Computed values

- wurtzite GaN doped with 33.3% Gd on the cation sites, (0001) film, -3% biaxial strain, one Ga32Gd16N48 SQS: r²SCAN+rVV10 half the trace of the in-plane stress tensor (tensile positive) -6.9 GPa
- Sc-substituted m-phase HfO2 (P21/c) with a Sc cation fraction of 12.5% and a compensating O-vacancy fraction of 3.12%, in-plane cell vectors of the polar phase's (001) plane scaled by +2% biaxial strain, own orientation of lowest energy, one special quasi-random Hf28Sc4O62 cell: r²SCAN+rVV10 half the trace of the in-plane stress tensor (tensile positive) 0.2 GPa
- P42/nmc-phase ZrO2 with 3.12% O-site vacancies left uncompensated, lattice-matched to the (111) plane of the polar phase at +2% biaxial strain, in its own lowest-energy orientation, Zr32O62 supercell: r²SCAN+rVV10 half the trace of the in-plane stress tensor (tensile positive) 4.3 GPa
- monoclinic ZrO2 (P21/c), coherent with the (101) plane of the polar phase at -3% biaxial strain, in its own most stable orientation: r²SCAN+rVV10 (remark: the monoclinic phase is strongly distorted) half the trace of the in-plane stress tensor (tensile positive) -3.6 GPa